Computed values

the saddle point of the gas-phase protolysis reaction MoOCl3 + HN(CH3)2 → MoO(N(CH3)2)Cl2 + HCl (doublet pathway) was studied in ωB97X-D3(BJ), where its length of the developing hydrogen–chlorine bond equals 1.35 Å and its H–Cl Mayer bond order (forming bond) equals 0.80.